Computed values

MnFeInGa in Pmmm, -3% biaxial strain in the (010) plane | DFT-PBEsol (remark: doubtful: it relaxed to a cell whose proportions differ from the given one's by over 8%) | density of states N(E) averaged over approximately E_F ± 0.2 eV: 0.650 states/eV per atom | Fermi-surface average of v_F: 3.805 10⁵ m/s | spin polarization near E_F: -48.20 % | largest single-site spin moment (m_max): 2.763 Bohr magnetons | strain energy: 20.75 meV atom⁻¹ | mean in-plane stress σ_∥ (positive = tensile): -8.594 GPa
Al3AsSb2 in P3m1 | DFT-PBEsol | atomic volume: 27.1 Å^3/atom
YNbO4 in F-43m | vdW-DF3-opt1 | frequency of the lowest Γ-point optical mode (negative values denote imaginary frequencies): 27.64 cm^-1
F2NbS2 in P-1 | rVV10 (remark: doubtful) | direction-averaged hole mass m_h (harmonic mean): 3.856 m_0
NaPPdS4 in I4/mcm | DFT (LDA) | calculated E_g: 1.03 eV
MoSi2 in P4/mmm | HISS | calculated E_g: 0.00 eV
Sr3La2O5Te in P4/mmm | DFT-HSE06 | onset energy of strong light absorption (abs. coeff. 10/μm): 4.093 eV | optical reflectivity at a wavelength of 589 nm: 13.60 % | RI at 589 nm: 2.168 | extinction coefficient k at 589 nm: 0.031 | RI at 193 nm: 2.314 | extinction coefficient k at 193 nm: 1.302
LaPd5P (lanthanum palladium phosphide) in P4/mmm | HISS+SOC | density of states N(E) averaged over approximately E_F ± 0.2 eV: 0.343 states/eV per atom